Crystal  Symmetry  System  Theory  Remark  Result
Si(100)-(2×1):H with one H per dimer atom  -  reaction BuSH → SBu* + H* (by S-H scission, opening one of the surface's Si-Si bonds; BuSH = butanethiol), 1.18 nm² surface unit cell, gas-phase pressure of 10 Pa  transition-state theory on HSE06-D3(BJ)//r2SCAN+rVV10  r2SCAN+rVV10 missed its lab check on sticking probabilities  Arrhenius parameter Ea for the rate constant from the adsorbed state at 250 °C 1.34 eV; log10 k_fwd (k_fwd in s⁻¹, adsorbed reactant) at 250 °C -0.6; log10 of the reverse rate constant in s⁻¹ at 250 °C -4.0; base-10 logarithm of the reactive sticking coefficient, 250 °C -13.5
amorphous TiO2 with 4.1 OH per nm²  -  reaction O-[C4H12NSi]* + MoO2Cl2 → O-MoOCl2(O[C4H12NSi])* at a full inhibitor layer of bis(dimethylamino)dimethylsilane (bound by SiMe2(NMe2)2 + H* → SiC4H12N* + C2H7N; 2.0 per nm²), 1.46 nm² cell, gas at 10 Pa  transition-state theory on rev-vdW-DF2//r2SCAN+rVV10  not checked against measurements; one patch of a glass that a learned potential made; with estimated vibrations  log10 k_fwd (k_fwd in s⁻¹, adsorbed reactant) at 400 °C 4.6
bare Ru(0001) surface  -  band of the bend of CH bonded to two C and Ru (mixed with the bend of NH bonded to C and Ru; the 3rd highest in wavenumber of 7 such; one mode per cell) at the reacting site after the step aniline → NHPh* + H* (aniline dissociates at a bond to H), 1.0 nm² supercell  GGA-PBEsol  such values missed their lab check in r2SCAN+rVV10; the product may have lower forms  vibrational frequency in the harmonic approximation 1228 1/cm
polar tetragonal (P4mm) PbTiO3(001) slab between the (001) faces of two short-circuited chromium electrodes  -  ferroelectric thickness 17 cation layers, PbO terminal planes, bcc chromium contacts strained to match the film, ideally abrupt interfaces, one domain  RPBE on r2SCAN+rVV10 geometries  the same calculation in r2SCAN+rVV10 missed its lab check; carriers spilled into the film in r2SCAN+rVV10, so barriers and fields reflect a pinned band edge, not the interface; includes any change in the interface's bonding  Φn(P away from electrode) − Φn(P toward electrode) -0.15 eV
am-InGaZnO4  -  O atom (bonded to 1 In, 1 Ga and 2 Zn; 3.89 Å from the defect) at an O vacancy (charge +2; the missing O was bonded to 2 Ga and 1 Zn; nearest metals Ga at 2.1 Å, Zn at 2.2 Å, Ga at 2.6 Å, Zn at 3.0 Å and In at 3.2 Å)  LAK on r2SCAN geometries  such values missed their lab check; a learned potential made the glass  ¹⁷O quadrupole coupling constant (C_Q) 0.66 MHz
In-Ga-Zn oxide (amorphous, 1:2:1 metal atomic ratio)  -  Ga atom (neighbours O at 1.81, 1.85, 1.89 and 1.90 Å; nearest metal Zn at 3.04 Å; 3.02 Å from the defect) at interstitial H (charge +1; as a hydroxyl; nearest metals Zn at 2.3 Å, Ga at 2.5 Å, In at 2.7 Å, Zn at 2.8 Å and Ga at 3.0 Å)  r²SCAN  not checked against measurements; a learned potential made the glass; includes a lasting rearrangement of the glass; without the cell's charged background, about 0.2 eV higher per unit of positive charge; with the core hole its sign may differ  Ga 1s BE shift (initial state only) vs. mean Ga BE of the defect-free film -0.18 eV; initial-state contribution to the Ga 1s binding energy shift, referenced to the same atom with no defect present -0.26 eV
the gas-phase reaction Y(nacnac)3 → Y(nacnac)2 + nacnac  -  nacnac: N,N'-dimethyl-2,4-pentanediiminato  PBE0-D3(BJ)  not checked against measurements; the functionals disagree widely  bond dissociation energy at 298 K (as an enthalpy) 429.0 kJ/mol; molar reaction entropy Δ_rS_m at 298 K and 1 bar 234 J/(mol K)
the reaction Ti(CH3C(CH2)CH3)Br3* → TiBr3* + CH3C(CH2)CH3* on Al-terminated γ-TiAl(110)  -  -  rev-vdW-DF2  this method missed its lab check; the barrier may be far too high, as the path may not begin at the reactant's lowest pose; no saddle, as the path falls straight to the products  maximum energy along the proposed reaction path, relative to the adsorbed reactant 0.29 eV
gas-phase dissociative ionization e⁻ + Pt(CO)2(SMe2) → Pt(CO)2 + Me2S⁺ + 2 e⁻  -  -  B2GP-PLYP-D3(BJ)//ωB97X-D3(BJ)  not checked against measurements  0 K thermochemical threshold energy 9.37 eV
short-circuited Ir(111)/wurtzite Zn0.67Mg0.33O(0001)/Ir(111) capacitor  -  film: 8 cation layers, single domain, alloy ordering: zigzag minority-cation chains, electrodes: FCC Ir strained to film, interfaces: abrupt  PBEsol on r2SCAN+rVV10 geometries  the same calculation in r2SCAN+rVV10 missed its lab check; a band edge is near the Fermi level in r2SCAN+rVV10, so carriers may spill into the film; includes any change in the interface's bonding  Φn(P away from electrode) − Φn(P toward electrode) -0.87 eV
rammelsbergite (NiAs2)  Pnnm  r2SCAN structure, axes c < a < b  HSE06 + Boltzmann transport with a constant relaxation time  the same calculation in r2SCAN missed its lab check on Hall coefficients for a constant mean free path; the mean Hall coefficient's sign depends on the scattering that is assumed  normal Hall coefficient at 295 K (low field along a, negative for n-type conduction) 3.45 ×10⁻¹⁰ m³/C; low-field Hall coefficient R0 for H ∥ b at T = 295 K 2.02 ×10⁻¹⁰ m³/C; low-field ordinary RH (295 K, H ∥ c) -3.87 ×10⁻¹⁰ m³/C; ordinary RH at 295 K (low-field limit, directional average, negative if electron-like) 0.533 ×10⁻¹⁰ m³/C
baddeleyite (zirconia)  -  As_Zr, charge -2, spin 1/2, about C1 symmetry, nucleus: O with 3 Zr at 2.05 to 2.16 Å, 2.42 Å from the atom with the most spin  PBEsol on HSE06 geometries  this charge is never the stable one; the sign means little, as η is near 1  eQV_zz/h at the ¹⁷O nucleus 0.50 MHz
Ne–Ca pair (neutral atoms, isolated)  -  spin-polarized (unrestricted), lowest state found  scalar-relativistic r2SCAN  -  ⟨S²⟩ at 2.6 Å 0.00; ⟨S²⟩ at 2.8 Å 0.00; ⟨S²⟩ at 3 Å 0.00; ⟨S²⟩ at 3.25 Å 0.00; ⟨S²⟩ at 3.5 Å 0.00
In-Ga-Zn oxide (amorphous, 1:3:2 metal atomic ratio)  -  O atom (bonded to 2 Ga and 1 Zn; to 2 Ga without the defect; 3.32 Å from the defect) at an O vacancy (charge 0; the missing O was bonded to 1 In, 1 Ga and 1 Zn; nearest metals Zn at 1.5 Å, Ga at 1.6 Å, In at 2.5 Å, Ga at 3.1 Å and Ga at 3.1 Å)  r²SCAN  not checked against measurements; a learned potential made the glass; with the core hole its sign may differ  O 1s BE shift (initial state only) vs. mean O BE of the defect-free film -0.58 eV; initial-state contribution to the O 1s binding energy shift, referenced to the same atom with no defect present -0.15 eV
IrO2* on Ir(111)  -  -  rev-vdW-DF2  this method missed its lab check on binding energies  G_ads (harmonic), 10 Pa, 200 °C -2.80 eV; G_ads (harmonic), 10 Pa, 300 °C -2.53 eV; G_ads (harmonic), 10 Pa, 400 °C -2.25 eV
SiF2CH3* on Si-terminated Mo5Si3(110)  -  -  rev-vdW-DF2  this method missed its lab check  formation energy w.r.t. CH4(g) + SiH4(g) + HF(g) + H2(g) -3.18 eV
organosilicate glass (SiCOH) with CH2 as a quarter of its bridges (modelled as Si32C16O48H32)  -  one Kr atom, at one cell's bottleneck, in a ring of 8 Si, 2 C and 6 O atoms, centred 1.7 Å from the nearest atom of the undisturbed glass, closest contact Kr to H 2.77 Å  transition-state theory on r2SCAN+rVV10  not checked against measurements; the glass is a bond-switching model; may hold only below about 10^5 Pa; uncertain by an order of magnitude or more; a real film may be far more permeable  log10 of that cell's dilute-gas permeability in mol/(m s Pa) at 25 °C -29.3
pristine Co(0001)  -  O atom (bonded to C, and to Co of the surface) of intact adsorbed HCOOH, at a coverage of 1.19/nm²  r2SCAN ΔSCF on r2SCAN+rVV10 geometries  not checked against measurements  O 1s XPS chemical shift referenced to O bonded to C in the free HCOOH molecule after addition of the adsorbate-free surface's work function -1.82 eV; O 1s initial-state shift vs. C-bound O in HCOOH(g), adsorbate-free surface work function added 1.75 eV; core-hole screening part of the O 1s CLS relative to O bonded to C in an isolated HCOOH molecule, with the pre-adsorption surface work function added to the binding energy -3.57 eV
gas-phase dissociation WF5(OtBu)⁺ → WF4(OtBu)⁺ (as loosely held pieces) + F  -  -  ωB97M-V//ωB97X-D3(BJ)  not checked against measurements; the ion is at best metastable  dissociation energy at 0 K 1.62 eV
bare TiN(100) surface  -  reaction Mo(MeCp)(CO)2(NO) → Mo(MeCp)(CO)(NO)* + CO* (Mo(MeCp)(CO)2(NO) = dicarbonyl(methylcyclopentadienyl)(nitrosyl)molybdenum), 1.16 nm² surface unit cell  r2SCAN+rVV10  this method missed its lab check on barriers  reaction barrier from the adsorbed state 1.31 eV; transition-state level, with the zero of energy at the separated reactants -1.64 eV
Al_Hf + V_O complex at the (110)-plane 180° domain wall in Pca2₁ orthorhombic HfO2  -  with the tetragonal pattern reversed and the polar layers in register, charge +1, defect at (0, 0, 0) and (0.25, -0.25, 0.25) of the non-polar parent's cell, 3-fold O site, one defect per 73 Å² of wall, wall moving with oxygen crossing the cation plane  r2SCAN+rVV10  not checked against measurements; depends on the cell's width; an upper bound; uncorrected for its images' field, which can attract the wall  barrier to the wall stepping through the defect in the more favourable direction 0.223 eV; energy barrier for the domain wall to step through the defect in the harder direction 0.919 eV; overall activation energy for the domain wall to cross the defect, easier direction 1.047 eV; Ea for domain-wall motion past the defect (overall, hard direction) 1.047 eV
gas-phase SH elimination from Se(SH)⁺ leaving bare Se⁺  -  -  ωB97M-V//ωB97X-D3(BJ)  not checked against measurements; a ground state's spin is unsure  dissociation energy at 0 K 3.31 eV
elementary step Al(CH3)F* → AlF* + CH3* on RhAl(110) with mixed Al/Rh termination  -  -  rev-vdW-DF2  this method missed its lab check  activation energy from the adsorbed reactant 0.72 eV
In-Ga-Zn oxide (amorphous, 3:2:1 metal atomic ratio)  -  O atom (bonded to 3 In and 1 Ga; 3.30 Å from the defect) at an O vacancy (charge 0; the missing O was bonded to 2 In and 2 Ga; nearest metals In at 1.9 Å, Ga at 2.2 Å, In at 2.3 Å, Ga at 2.4 Å and In at 2.9 Å)  r²SCAN  such values missed their lab check; a learned potential made the glass  ¹⁷O quadrupole coupling constant (C_Q) 2.00 MHz; electric-field-gradient (EFG) asymmetry η 0.83
adsorbate-free Ge(001)-(2×1)  -  reaction GeCl4(g) → GeCl3* + Cl* (dissociative adsorption; the two halves go to facing atoms of two dimer rows) at whichever two nearby dimer atoms give the lowest path (bare Ge and bare Ge), surface cell area 2.56 nm²  HSE06-D3(BJ)//r2SCAN+rVV10  not checked against measurements  binding energy before reaction (negative if bound) -0.65 eV; reaction energy relative to the separated reactants -2.17 eV; reaction energy at the most stable site found, from separated reactants to product -2.67 eV
amorphous Al2O3 with 7.2 OH per nm²  -  reaction C5H15N2Si* + H* → CH4 + C4H12N2Si* at a full inhibitor layer of tris(dimethylamino)(methyl)silane (bound by SiMe(NMe2)3 + H* → SiC5H15N2* + C2H7N; 1.8 per nm²), 1.11 nm² cell  transition-state theory on rev-vdW-DF2//r2SCAN+rVV10  r2SCAN+rVV10 missed its lab check on layers' densities and losses; one patch of a glass that a learned potential made; the slab has a lower form; with estimated vibrations  log10 of the net rate per site in s⁻¹ at 150 °C, for this reaction in the absence of competing ones -3.8; log10 of the net rate per site in s⁻¹ at 250 °C, for this reaction in the absence of competing ones -0.4; log10 of the net rate per site in s⁻¹ at 350 °C, for this reaction in the absence of competing ones 1.9; log10 of the net rate per site in s⁻¹ at 450 °C, for this reaction in the absence of competing ones 3.6
gas-phase reaction SiCp(NMe2)3 → SiCp(NMe2)2 + NMe2  -  -  r2SCAN-D4//PBE0-D3(BJ)  not checked against measurements  bond dissociation energy at 298 K (as an enthalpy) 361.1 kJ/mol
Cu (copper)  Fm-3m  freestanding [111]-oriented nanowire, 0.48 nm in diameter,, 10 atoms/cell, 300 K, I ∥ wire axis  r²SCAN  not checked against measurements; partly reconstructed from the ideal cut  ballistic Landauer conductance 3.00 G₀; conductance per unit cross-section in the ballistic limit 1.26 ×10¹⁵ S/m²; ballistic conductance per area normalized to the bulk value 1.13; σ/σ_bulk (same constant τ) 1.09
He–Si pair (neutral atoms, isolated)  -  lowest state found, E(AB) − E(A) − E(B)  scalar-relativistic r2SCAN  not checked against measurements  interaction potential at an internuclear distance of 1.2 Å 3.526 eV; interaction potential at an internuclear distance of 1.3 Å 2.340 eV; interaction potential at an internuclear distance of 1.4 Å 1.603 eV; interaction potential at an internuclear distance of 1.5 Å 1.131 eV; interaction potential at an internuclear distance of 1.6 Å 0.817 eV; interaction potential at an internuclear distance of 1.8 Å 0.444 eV
TiSi2 (titanium disilicide)  Cmcm  O bound to the Si vacancy, lowest-energy Si site, O coordinated by 1 Si and 2 Ti, vacancy formation energy included, O referenced to O2 gas and Si to the pure element  PBEsol on rescaled r2SCAN geometries  not checked against measurements  solution energy E_sol excluding zero-point energy -0.71 eV; E_sol incl. r2SCAN ZPE -0.69 eV
wurtzite GaN  P63mc  F on N's site next to a vacancy of Ga, charge +2, spin 3/2, about Cs symmetry, nucleus: Ga with 4 N at 1.93 to 1.94 Å, 1.93 Å from the atom with the most spin, mean of 2 alike, the lower in isotropic coupling's size of 2 such  PBEsol on HSE06 geometries  a state with opposed spins is lower; the ground state is unsure  ⁶⁹Ga nuclear quadrupole coupling eQV_zz/h 10.3 MHz; Voronoi atomic spin population ρ -0.001 electrons
Ru_1 on clean NiAl(110)  -  -  transition-state theory on r2SCAN+rVV10  this method missed its lab check on barriers  hop frequency per pathway in the easiest direction at 25 °C 71 s⁻¹; hop frequency per pathway in the easiest direction at 100 °C 9900 s⁻¹; hop frequency per pathway in the easiest direction at 250 °C 2.8e+06 s⁻¹; hop frequency per pathway in the easiest direction at 400 °C 6.3e+07 s⁻¹